Calculations on Ru4PdGa5 (P4/mmm, #123) with r2SCAN yield a Js of 0.032 T and a spin polarisation P(EF) of -13 %. Calculations on YMgNi2Ge2 (P-3m1, #164) with r2SCAN yield a position of the reflectivity dip of 420 nm and a R_min at the reflectivity dip of 34 %.